V_O near the a-Al2O3/a-SiO2 interface, 0.5 Å into the amorphous SiO2 from interface 1 by TASK (remark: one site in one model; a metastable level in HSE06; the defect moves or rebonds away from this site; the same calculation in HSE06 missed its lab check) => (-1/-2) charge transition level above the VBM of amorphous Al2O3 4.02 eV